DFT (LDA) run on BiGaO3 (Pnma) (remark: doubtful: it includes the strain energy of another functional's geometry) finished: formation energy from the elements = -1.86 eV/atom
HSE06+D3(BJ) run on monoclinic CrTe2I (C2/m, #12), free-standing 2D crystal, 2 layers thick finished: VBM depth below vacuum = 5.57 eV
rev-vdW-DF2 run on Zr4InSiC2 (P-6m2), neutral C interstitial, 32-atom cell finished: density of states within about 0.4 eV of the Fermi energy = 0.348 states/eV per atom
DFT-PBEsol run on LaNiO6I (P312), (11-20) surface, 10.4 Å film finished: VBM depth below vacuum = 5.74 eV
r2SCAN+rVV10 run on monoclinic MnPSe4 (C2/m, #12), free-standing 2D crystal, 2 layers thick finished: computed band gap = 0.00 eV
PBEsol+D3 run on monoclinic Ba5Bi2O2 (C2/m, #12) finished: hole effective mass (harmonic mean over directions) = 0.863 m₀
DFT (r2SCAN) run on cubic Ag3AsO4 (P-43n, #218), Ag-site Zn, 1/12 substitution finished: substitution energy E_sub = -1.72 eV
SOGGA run on orthorhombic ordered MgTe0.75S0.25 (Amm2, #38) finished: relative permittivity εr (electronic contribution, averaged over directions) = 5.230, direction-averaged n(0) = 2.287
DFT-PBEsol run on tetragonal Sr2Ir4InGe3 (P-4m2, #115), neutral Ge-on-Ir antisite (site 1 of 3), 30-atom supercell finished: density of states within about 0.4 eV of the Fermi energy = 0.480 states/eV per atom
SOGGA run on tetragonal LuSi2TaO8 (I-4m2, #119), neutral vacancy on the Si sublattice (site 2 of 2), 36-atom supercell finished: computed widest DOS gap near the Fermi level EF = 2.038 eV, computed occupied-unoccupied gap = 2.038 eV
hybrid DFT (HSE06) run on orthorhombic HfWTi2O8 (Cmmm, #65), neutral vacancy on the O sublattice (next to 2 Ti and 1 W), 24-atom supercell finished: density of states within about 0.4 eV of the Fermi energy = 0.221 states/eV per atom
MACE-MPA-0 (machine-learned potential) run on tetragonal Sc4AgZn5 (P4/mmm, #123) finished: formation energy from the elements = -0.31 eV/atom
hybrid DFT (HSE06) run on tetragonal LaCoAl6 (P4/mmm, #123), Al-site Ge (5-fold site), 1/24 substitution (remark: doubtful: it includes the strain energy of another functional's geometry) finished: substitution energy E_sub = -0.66 eV
AM05 run on triclinic Ge2SbTe4 (P-1, #2), Te-site I (5-fold site), 1/20 substitution (remark: doubtful: it includes the strain energy of another functional's geometry) finished: substitution energy E_sub = -0.64 eV
DFT (r2SCAN) run on monoclinic Pt2NiCu2Al7 (Cm, #8), neutral Al-on-Cu antisite (next to 5 Al and 3 Ni), relative to the pure elements, supercell of 36 atoms finished: defect formation energy = 0.18 eV
hybrid DFT (HSE06) run on SrPdAuGa2 (Cmme), neutral Pd vacancy, 30-atom cell finished: density of states within about 0.4 eV of the Fermi energy = 0.391 states/eV per atom